In3NSb2 in I-4m2 | HSE | mean density of states in a window of roughly ±0.4 eV centred on EF: 0.129 states/eV per atom
Mg2TaN3(100) slab in Cmc21, 10.1 Å thick film | r²SCAN | surface energy per unit area: 1.3 J/m^2
Sb3Te2Se2 in C2/m, S substituting for Te, 25% S | HSE (remark: doubtful: the cells may differ in a second way, such as a distortion that only some of them made, so their differences needn't come from the stated change) | mean density of states in a window of roughly ±0.4 eV centred on EF: 0.267 states/eV per atom
Ti4RhBi2 in C2/c, Bi_Rh^0 defect, 28-atom supercell, elemental reference states | HSE (remark: doubtful: it includes the strain energy of another functional's geometry) | formation energy: 3.0 eV
spinel zinc gallate in Fd-3m, Ti_Zn defect, on 1 of 4 sublattice sites | BEEF-vdW (remark: doubtful: the moment doesn't fit the electron count, so bands are partly filled on this k-mesh) | total magnetic moment per cell: 1.707 μ_B | largest local spin magnetic moment μ_spin: 1.374 μ_B
Ti2AlSn in P4/mmm, Xe_i^0 defect, 32-site supercell | r²SCAN | mean density of states in a window of roughly ±0.4 eV centred on EF: 0.692 states/eV per atom
Sr3MnN3(0001) slab in P63/m, 5.2 Å thick film | vdW-DF | net magnetization: 0.1 μB/atom
InGa4As5 in Cm, (010) surface, 6.1 Å film | BEEF-vdW | EA: 4.8 eV
Cr3Si-type Nb3Rh, Zr_Nb defect, on 1 of 24 sublattice sites | r²SCAN | substitution energy: 0.0 eV
SrCaRu2O6 in Amm2, Cl substituting for O (site 2 of 4), 1 in 18 | SevenNet-l3i5 (machine-learned potential) | substitution energy: 2.1 eV
Mn5FeCo6(010) slab in Cmmm, 17.9 Å thick film | r²SCAN | electron work function: 4.4 eV
Zr2Pt3NiSi4 in P-4m2, Zn_Ni defect, on 1 of 4 sublattice sites | mBEEF (remark: doubtful: it includes the strain energy of another functional's geometry) | substitution energy: 1.1 eV
Mg2ZnO3 in Cmc21 | LDA | average volume per atom: 12 Å^3/atom
Ag2Cu7 in Immm, (110) surface, 6.3 Å film | GGA-PBEsol | electron work function: 4.8 eV
ordered TlCl0.6Br0.4(010) slab in C2/m, 6.6 Å thick film | GGA-PBEsol | valence band maximum below the vacuum level: 5.5 eV
Mg2Ti4CN in P-3m1 | GGA-PBEsol | mean density of states in a window of roughly ±0.2 eV centred on EF: 0.709 states/eV per atom | isotropic shear modulus μ (Hill approximation): 61.76 GPa | Hill-averaged Young's modulus: 155.5 GPa | elastic modulus C11: 246.9 GPa | elastic modulus C12: 74.85 GPa | elastic modulus C13: 33.88 GPa
WSSe in Pnma, 2D sheet, thickness of 2 layers | HISS | EA: 3.7 eV
TiZr4In in P2/m | GGA-PBEsol | bulk modulus B: 103 GPa
Ti5Co6Cu(001) slab in Immm, 6.0 Å thick film | HSE (remark: doubtful: it includes the strain energy of another functional's geometry) | surface energy per unit area: 2.6 J/m^2
AuAsTe(100) slab in C2/m, 17.2 Å thick film | r²SCAN | mean distance to the closest neighbouring atom: 2.537 angstrom | z_max − z_min of the slab's atomic positions: 16.01 angstrom | separation of the closest pair of atoms: 2.447 angstrom
Ru3Ir(100) slab in Pmmn, 4.3 Å thick film | r²SCAN | mean density of states in a window of roughly ±0.2 eV centred on EF: 1.430 states/eV per atom
CuAl8(100) slab in I4/mmm, 8.4 Å thick film | GGA-PBEsol | surface energy per unit area: 1.2 J/m^2
ZrNi2Al5(100) slab in I4/mmm, 4.0 Å thick film | r2SCAN+SOC (remark: doubtful: it includes the strain energy of another functional's geometry) | surface energy per unit area: 1.9 J/m^2
MgHfPtZn in F-43m | PET-OMAD-S (machine-learned potential) | isotropic shear modulus μ (Hill approximation): 48.63 GPa | Hill-averaged Young's modulus: 129.8 GPa | elastic modulus C11: 164.7 GPa | elastic modulus C12: 114.5 GPa | elastic modulus C44: 75.58 GPa | Poisson's ratio (Hill): 0.335
ordered TiPtGe0.25Si0.75 in R3m, Pt_Ti^0 defect (site 1 of 4), 36-site supercell | HSE (remark: doubtful) | computed largest spacing between adjacent energy levels near the Fermi level: 0.606 eV
Ta4In in I4/m, (001) surface, 3.5 Å film | GGA-PBEsol (remark: doubtful) | mean density of states in a window of roughly ±0.2 eV centred on EF: 1.005 states/eV per atom
W3VSe5Te3 in Pm | r2SCAN-L | mean density of states in a window of roughly ±0.4 eV centred on EF: 0.405 states/eV per atom
ordered InAs0.25P0.125Sb0.625 in Cm | GGA-PBEsol | average volume per atom: 32 Å^3/atom
CaTaNO2 in I4/mcm | HSE | unit-cell parameter a: 5.460 angstrom | c-axis length: 8.130 angstrom | D_calc: 7.319 g cm⁻³ | mean distance to the closest neighbouring atom: 2.102 angstrom | separation of the closest pair of atoms: 2.007 angstrom
Cu2HfS3(010) slab in P21/m, 7.3 Å thick film | SevenNet-l3i5 (machine-learned potential) | surface energy per unit area: 0.4 J/m^2
Ba3Zn2Ge4 in C2/m | PET-OMat-S (machine-learned potential) | isotropic shear modulus μ (Hill approximation): 29.42 GPa | Hill-averaged Young's modulus: 71.01 GPa | Poisson's ratio (Hill): 0.207 | longitudinal sound velocity vl (polycrystalline): 3.825 km s⁻¹ | S-wave velocity of the polycrystalline material: 2.326 km s⁻¹ | Debye characteristic temperature from elastic data: 251.1 K
GdBiO3 in Cm | rMS-RPBEl (remark: doubtful: it includes the strain energy of another functional's geometry) | formation energy per atom: -2.1 eV per atom